Calculations on the (010) facet of Ag2Te3 [Immm, orthorhombic] (4.3 Å film) with r2SCAN+D3(BJ) yield a work function of 4.05 eV.
Calculations on the (11-20) facet of Ti2RhNiSb2 [R3m, rhombohedral] (6.3 Å film) with PBEsol yield a work function of 4.28 eV.
Calculations on the (110) facet of Ti2MoAl [P4/mmm, tetragonal] (6.8 Å film) with PBEsol yield a work function of 4.59 eV.
With HSE06, we obtain for the (110) facet of CaScHf2N4 [Imma, orthorhombic] (4.6 Å film) a work function of 2.49 eV.
With HISS, we obtain for the (100) surface of ZrTiCu [P4/nmm] (6.1 Å film) a work function of 3.23 eV.
With EV93, we obtain for the (010) facet of AuNi3Sn3 [Cm, monoclinic] (4.0 Å film) a work function of 4.00 eV.
Calculations on the (110) facet of Sc4PtIn3 [P4/mmm, tetragonal] (11.4 Å film) with PBEsol yield a work function of 3.80 eV.
Calculations on the (001) surface of In2Sn [C2/m] (19.5 Å film) with BEEF-vdW yield a work function of 4.16 eV.